- pristine W(110), reaction MoOCl4 → MoOCl3* + Cl* at a full inhibitor layer of butanethiol (bound by BuSH → C4H9S* + ½ H2; 6.1 per nm²), less one molecule per cell,, 1.48 nm² cell: r²SCAN+rVV10 (remark: not checked against measurements; from a constrained structure, not a true saddle; other bonds change too; the inhibitors move aside, over an unknown barrier; the reference layer relaxed to a lower form) transition-state level, with the zero of energy at the separated reactants -4.07 eV, energy barrier with respect to the adsorbed state 0.22 eV
- pristine Ru(0001), reaction [C6H5FN]* + Ru(tmm)(CO)3 → [C6H5FN]Ru(tmm)(CO)2* + CO (Ru(tmm)(CO)3 = tricarbonyl(trimethylenemethane)ruthenium) at a full inhibitor layer of FC6H4NH2 (bound by FC6H4NH2 → C6H5NF* + ½ H2; 2.5 per nm²), less one molecule per cell,, 1.57 nm² cell: rev-vdW-DF2//r²SCAN+rVV10 (remark: not checked against measurements; from a constrained structure, not a true saddle) transition-state level, with the zero of energy at the separated reactants 0.81 eV, energy barrier with respect to the adsorbed state 1.02 eV
- pristine Cu(111), reaction Ta(NtBu)(NMe2)3 → Ta(NtBu)(NMe2)2* + NMe2* (Ta(NtBu)(NMe2)3 = (tert-butylimido)tris(dimethylamido)tantalum) at a full inhibitor layer of butanethiol (bound by BuSH → C4H9S* + ½ H2; 6.1 per nm²), 1.48 nm² cell: rev-vdW-DF2//r²SCAN+rVV10 (remark: not checked against measurements; a higher saddle may lie on the way; a surface atom is drawn up, over an unknown barrier; from a constrained structure, not a true saddle; includes a rearrangement of the surface) transition-state level, with the zero of energy at the separated reactants 1.63 eV, energy barrier with respect to the adsorbed state 2.16 eV, E_TS(inhibited) − E_TS(uninhibited), each at its best site 2.40 eV
- bare TiN(100), reaction SiH3(NSi2H6) → SiH2(NSi2H6)* + H* at a full inhibitor layer of aniline (bound by aniline → C6H6N* + ½ H2; 4.5 per nm²), 1.78 nm² cell: r²SCAN+rVV10 (remark: not checked against measurements) transition-state level, with the zero of energy at the separated reactants 1.33 eV, E_TS(inhibited) − E_TS(uninhibited), each at its best site 2.20 eV, adsorbed-product state energy with respect to the isolated reactants 1.30 eV